DFT results

dissociation of adsorbed Ru(dmbd)(CO)₃ into adsorbed Ru(CH₃C(CH)C(CH₂)CH₃)(CO)₃ and adsorbed H on Ru(0001) carrying 7.5 preadsorbed CO per nm², 1.59 nm² cell, dmbd: 2,3-dimethylbutadiene; RPBE//rev-vdW-DF2 (remark: the barrier may be too high, as the path starts above the reactants' lowest state; only an estimate, as no saddle converged); energy of the transition state relative to the gas-phase reactant: 2.31 eV
formation of (CH₃)₃CNH* and H* from (CH₃)₃CNH₂* on the Mo(110) slab with Cp preadsorbed at a surface density of 2.3 nm⁻², 1.75 nm² cell; RPBE//rev-vdW-DF2 (remark: any barrier to entering the layer is left out); energy of the transition state relative to the gas-phase reactant: 1.40 eV
the reaction Rh(CH2CHCH2)(CO)2* → Rh(CH2CHCH2)(CO)* + CO* on Rh(111) precovered with 7.9 CO per nm², 1.01 nm² cell; RPBE//rev-vdW-DF2; energy of the transition state relative to the gas-phase reactant: 0.94 eV; energy of the transition state less that on the clean surface, both relative to the gas: 2.35 eV